First-principles data

Compound	System	Method	Remark	Result
La,Ti-codoped t-Hf0.5Zr0.5O2 (P42/nmc) with 6.25% La and 3.12% Ti on the cation sublattice and 1.56% of O sites vacant for charge compensation	stress-free, one quasi-random Zr15Hf14La2TiO63 cell	LDA	not checked against measurements	shortest edge of the pseudocubic cell 5.054 Å; middle edge of the pseudocubic cell 5.073 Å; longest edge of the pseudocubic cell 5.118 Å
scission of surface-bound CHCHCCHCHCHC into surface-bound CCHCHCHC and C2H2 on Rh(111)	-	rev-vdW-DF2	this method missed its lab check	activation barrier from the adsorbed reactant 1.11 eV
m-ZrO2(010) with TiN(001) top and bottom electrodes	O atom (bonded to 3 Zr at 2.03 to 2.18 Å; 4.3 Å into the monoclinic ZrO2(010) from the electrode's outer plane) in a stack	r2SCAN	one small model of the interface; the stack has a lower, rebuilt form; the stack's own moments are left out	Bader charge of O (ground state) -1.29 e
reaction AlH(N(CH3)3)* → Al(N(CH3)3)* + H* on Al-terminated Al3Ta(110)	-	harmonic transition-state theory on RPBE//rev-vdW-DF2	the saddle has no imaginary mode on a rigid slab	log10 of the forward rate constant in s⁻¹ (200 °C) 8.4; log10 of the forward rate constant in s⁻¹ (300 °C) 9.2; log10 of the forward rate constant in s⁻¹ (400 °C) 9.7; log10 of the backward rate constant in s⁻¹ (300 °C, per site at unit coverages) 10.5
the aqueous cleavage of the Si-O bond of Si(OH)2F-OSiH3 (a cluster model of SiO2) by water (helped by NH4⁺)	3 further explicit waters, etchant at 1 mol/L, associative path	r2SCAN-D4/SMD//B3LYP-D4	this method missed its lab check	Gibbs energy of the reactant complex relative to the separated reactants (25 °C) 8.6 kJ/mol; Gibbs energy of the first transition state relative to the separated reactants (Si-O forms, 25 °C) 46.7 kJ/mol; Gibbs energy of the first intermediate relative to the separated reactants (adduct, 25 °C) 35.3 kJ/mol; Gibbs energy of the second intermediate relative to the separated reactants (adduct, 25 °C) 45.9 kJ/mol; Gibbs energy of the third intermediate relative to the separated reactants (adduct, 25 °C) 47.3 kJ/mol; Gibbs energy of the fourth transition state relative to the separated reactants (Si-O breaks, 25 °C) 54.6 kJ/mol
zincite (ZnO)	Mo dopant on a Zn site	HSE06	this charge state isn't settled	distance from the Mo atom to its nearest neighbour, O (charge +4) 1.75 Å; displacement of the Mo atom from the lattice site (charge +4) 0.03 Å; distance from the Mo atom to its nearest neighbour, O (charge +3) 1.79 Å; displacement of the Mo atom from the lattice site (charge +3) 0.28 Å; distance from the Mo atom to its nearest neighbour, O (charge +2) 1.91 Å; displacement of the Mo atom from the lattice site (charge +2) 0.18 Å
a-InGaO (In:Ga = 1:2)	O atom (bonded to 3 Ga; 1.74 Å from the defect) at an O vacancy (charge 0; the missing O was bonded to 1 In and 2 Ga; nearest metals Ga at 1.4 Å, Ga at 2.0 Å, In at 2.1 Å, Ga at 3.4 Å and Ga at 3.4 Å)	LAK on r2SCAN geometries	such values missed their lab check; a learned potential made the glass	quadrupole coupling C_Q of ¹⁷O 4.72 MHz
FeSi-type RuSi	Cl interstitial, with the pure elements as reservoirs	r2SCAN with HSE06 band edges	an unsure finite-size correction; a lower state may be missing; not checked against measurements	formation energy with Fermi level in mid gap 7.23 eV; most stable charge with Fermi level in mid gap 1 e